Compound & Symmetry & Method & Result \\
\hline
Rb2AgBrF8 & Immm & r2SCAN & mean onsite force constant of the rubidium atoms 33 N/m; mean onsite force constant of the silver atoms 497 N/m; mean onsite force constant of the bromine atoms 355 N/m; mean onsite force constant of the fluorine atoms 107 N/m \\
GdCrTeO$_6$ & P-31c & r²SCAN+U & mean onsite force constant of the gadolinium atoms 171 N/m; mean onsite force constant of the chromium atoms 397 N/m; mean onsite force constant of the tellurium atoms 747 N/m; mean onsite force constant of the oxygen atoms 234 N/m \\